Computed values

compound & symmetry & case & method & result \\
\hline
CaWO4 & C2/c & Ti substituting for W, 1 in 4 & r²SCAN & a-axis length 7.322 Å; b-axis length 11.26 Å; unit cell dimension c 5.154 Å; mean distance between the dopant and its 4 nearest neighbours 1.845 Å; volume change per atom -1.040 % \\
Fe$_3$Al$_2$Ge & P6$_3$/mmc & - & r²SCAN & a-axis length 4.874 Å; unit cell dimension c 7.561 Å \\
CsAc$_2$F$_7$ & Cmmm & - & HSE & a-axis length 7.812 Å; b-axis length 12.54 Å; unit cell dimension c 4.822 Å; mass density 5.062 g/cm^3; average nearest-neighbor distance 2.546 Å; minimum distance between any two atoms 2.423 Å \\
Sb$_8$Te$_3$ & R$\bar{3}$m & point defect Nb$_\text{Sb}$ (site 2 of 4), Nb doping level: 12.5% & r2SCAN+D3(BJ) & a-axis length 3.996 Å; unit cell dimension c 68.80 Å; mean distance between the dopant and its 3 nearest neighbours 2.819 Å; volume change per atom -8.385 % \\
In$_3$AlP$_3$Sb & Pm & - & r²SCAN & a-axis length 7.288 Å; b-axis length 4.200 Å; unit cell dimension c 7.335 Å \\
Cd8Se7Te & Pm & S substituting for Se (site 4 of 5), 1 in 14 & r²SCAN & a-axis length 7.122 Å; b-axis length 8.731 Å; unit cell dimension c 7.555 Å; mean distance between the dopant and its 4 nearest neighbours 2.555 Å; volume change per atom -0.799 % \\
chalcopyrite AgInTe$_2$ & - & point defect Cu$_\text{In}$, substituted fraction x = 1/8 & r²SCAN & a-axis length 6.431 Å; unit cell dimension c 12.84 Å; mean distance between the dopant and its 4 nearest neighbours 2.576 Å; volume change per atom -2.712 % \\
Y$_2$Pd$_2$In & - & thin film exposing the (100) face, ~8 Å thick & GGA-PBEsol & a-axis length 3.630 Å; b-axis length 7.663 Å; average nearest-neighbor distance 2.826 Å; out-of-plane distance between the outermost atoms 6.081 Å \\
wurtzite BeO & P63mc & Cd substituting for Be, 1 in 18 & HSE & a-axis length 2.744 Å; unit cell dimension c 4.457 Å; mean distance between the dopant and its 4 nearest neighbours 2.047 Å; volume change per atom 6.455 % \\
Cu2HgSnS2Te2 & Fmm2 & - & r²SCAN & a-axis length 8.379 Å; b-axis length 8.395 Å; unit cell dimension c 11.66 Å \\
Mg$_4$AlTaO$_8$ & F$\bar{4}$3m & point defect Mo$_\text{Ta}$, substituted fraction x = 1/4 & r²SCAN & a-axis length 8.357 Å; mean distance between the dopant and its 4 nearest neighbours 1.847 Å; volume change per atom -0.153 % \\
La$_2$NiN$_2$ & I4/mmm & - & r²SCAN & a-axis length 3.761 Å; unit cell dimension c 12.04 Å \\